gaseous InMe(hfac), name: (hexafluoroacetylacetonato)(methyl)indium | G0W0@ωB97X-D3(BJ)//ωB97X-D3(BJ) (remark: not checked against measurements) | ionization energy of occupied level 19, counted from the highest, degenerate levels grouped: 17.1 eV | ionization energy of occupied level 20, counted from the highest, degenerate levels grouped: 18.5 eV | ionization energy of occupied level 21, counted from the highest, degenerate levels grouped: 18.6 eV | ionization energy of occupied level 22, counted from the highest, degenerate levels grouped: 20.5 eV | ionization energy of occupied level 23, counted from the highest, degenerate levels grouped: 21.1 eV | ionization energy of occupied level 24, counted from the highest, degenerate levels grouped: 22.1 eV
single niobium atom on the (111) face of gold | r²SCAN+rVV10 (remark: this method missed its lab check on metal adatoms; one such structure, met by chance) | E_ads relative to the isolated atom, incorporated or surface-restructured configuration: -5.104 eV
CH₃* on PhEt-covered Mo(321) (1.2 PhEt nm⁻²), 1.67 nm² cell, PhEt: ethylbenzene | rev-vdW-DF2 (remark: this method missed its lab check on clean surfaces) | energy of adsorption (negative = exothermic): -2.80 eV
PdSi (Pnma), free-standing 1.12 nm thick (100) film, 16 atomic layers, both faces Si-terminated and cut 0.97 Å above the next Pd layer | r²SCAN | relaxed interlayer distance between layers 1 and 2 from the top: 0.897 Å | relaxed interlayer distance between layers 2 and 3 from the top: 0.008 Å | relaxed interlayer distance between layers 3 and 4 from the top: 0.883 Å